Computed values

Crystal	Space group	Method	Result
Sr-Ca-Cu compound SrCaCu	C2/m	r2SCAN	450 nm reflectance 52 %; 550 nm reflectance 65 %; 633 nm reflectance 71 %; 650 nm reflectance 73 %
nickel manganese nitride (NiMn₁₀N₈)	C2/m	r2SCAN	E_form -0.50 eV per atom
PbCd2MnO6	P21/c	r2SCAN+U	Mn local moment 2.69 μB
scandium cobalt aluminum carbide (ScCo₂AlC)	Cmcm	r2SCAN	atomic volume 12.5 Å³ per atom
Ta2Pd9Sn	P4/mmm	r2SCAN	bare intraband plasma frequency ħω_p 2.35 eV; minimum unscreened plasma energy over polarizations 1.71 eV; ħω of the lowest plasmon 20.71 eV; solar absorptivity of the opaque material 41 %; visible light transmittance of a 10 nm film 12 %; spectral width of the indefinite-permittivity range 0.00 eV
Mg-Zr-Ta compound MgZrTa	Cmme	r2SCAN	C_abs/V of a small sphere in water (400–700 nm) 16 μm²/μm³; C_abs/V of a small sphere in water (700–1350 nm) 4.1 μm²/μm³
lithium iron oxide (Li₃FeO₄)	P2/c	r2SCAN+U shifted to the HSE06 gap	calculated onset–gap separation (E_onset − E_gap) 0.18 eV; energy at which direct absorption first reaches 10 per micrometre 2.96 eV; direct contribution to the absorption coefficient at 589 nm 0.00 per μm; photovoltaic efficiency limit of a 0.5 μm film from direct optical transitions 6.8 %
L21 Co₂ZrAl	-	r2SCAN	shear modulus of elasticity 98.4 GPa; E-modulus 242 GPa; transverse contraction ratio 0.23; mass density 6.98 g cm⁻³; K 150 GPa; Ranganathan–Ostoja-Starzewski anisotropy index 0.04
Pd8Al17Si4	I41/a	r2SCAN	Si–Si nearest-neighbor distance 2.48 Å; nearest-neighbour Pd–Al distance 2.54 Å
Ti-Zn-Ga compound Ti₅Zn₂Ga	I4/mmm	r2SCAN	Re εr at 633 nm wavelength -1.4; absorptive part ε2 of the complex permittivity for 633 nm light 22
FeRu3Si2	P4/mmm	r2SCAN	average volume of iron atoms by Bader partitioning 10.1 Å^3; average volume of ruthenium atoms by Bader partitioning 15.5 Å^3; average volume of silicon atoms by Bader partitioning 9.6 Å^3
C₁₀H₁₃CuN₃O₇	P1̄	HSE06	calculated energy gap 3.65 eV